Calculated properties

Calculations on H2O2* dissociation to 2 OH* on the Ir(111) surface covered with 2.9 PF3 per nm² (supercell area of 1.03 nm²) with harmonic transition-state theory on rev-vdW-DF2 (remark: this method missed its lab check on clean surfaces' barriers; any barrier to entering the layer is left out) yield a common logarithm of the reaction probability per surface collision from the gas phase at 300 °C, layer blocking not included of 0.0.

With harmonic transition-state theory on r2SCAN+rVV10//rev-vdW-DF2, we obtain for N2H4(ads) → NH2NH(ads) + H(ads) on Mo(321) at a N(CH3)2 precoverage of 3.6 nm⁻² (supercell area of 1.11 nm²) (remark: the same calculation in rev-vdW-DF2 missed its lab check on clean surfaces' barriers; any barrier to entering the layer is left out) a common logarithm of the reaction probability per surface collision from the gas phase at 300 °C, layer blocking not included of 0.0.